First-principles data

| crystal | space group | system | functional | remark | result |
|---|---|---|---|---|---|
| Hf1 S2 Se2 Te2 Zr2 | Cm, No. 8 | - | rVV10 | - | density of states within about 0.2 eV of the Fermi energy 0.172 states/eV per atom |
| Au1 Cs2 H1 | R-3m, No. 166 | - | MS1 | doubtful | harmonic average of the effective mass of holes over crystal directions 0.840 mₑ |
| Al7 As2 Sb5 | R3m, No. 160 | - | WC | - | theoretical E_gap 0.39 eV |
| In5 Mg2 Zr1 | C222, No. 21 | - | DFT-LDA | - | theoretical E_gap 0.00 eV |
| Ag4 Br1 I1 O1 | I4mm, No. 107 | - | GGA-PBEsol | without LO-TO splitting | highest Γ-point phonon frequency 442 1/cm |
| Cd1 Hg1 Se1 Te1 | Cm, No. 8 | - | r²SCAN | - | mass density 6.714 g/cm^3; mean nearest-neighbour (NN) spacing 2.710 angstrom; lattice parameter a 14.91 angstrom; lattice constant b 4.511 angstrom; c 7.765 angstrom; angle β between the conventional lattice vectors a and c 100.3 ° |
| GdTeSe2O | P4/nmm | +1.2% shear strain between [100] and [001] | PBEsol+SOC | - | density of states within about 0.2 eV of the Fermi energy 0.144 states/eV per atom; largest local magnetic moment (spin contribution) 6.732 Bohr magnetons; largest absolute orbital contribution to an atom's magnetic moment 0.022 Bohr magnetons |
| Ge3TeSe8 | R-3m | - | DFT-LDA | doubtful: it includes the strain energy of another functional's geometry | ΔHf -0.10 eV per atom |
| fluorite-type PtAl2 | Fm-3m | - | SevenNet-l3i5 (machine-learned potential) | without LO-TO splitting | highest Γ-point phonon frequency 237 1/cm |
| F2 H1 Tl1 | R-3m, No. 166 | under uniaxial strain of -0.5% in the [0001] direction | GLLB-SC | - | theoretical smallest direct gap 7.862 eV |
| As2 Bi1 Cs1 Zn4 | P4/mmm, No. 123 | - | DFT-LDA | - | minimum optical phonon frequency ω_min at the Γ point (imaginary modes negative) -51.12 1/cm |
| C1 Lu5 | R-3m, No. 166 | - | PET-OMAD-S (machine-learned potential) | - | GH 29.35 GPa; Young's modulus E in the Hill approximation 74.42 GPa; C11 111.7 GPa; C12 33.64 GPa; C13 23.37 GPa; C33 98.46 GPa |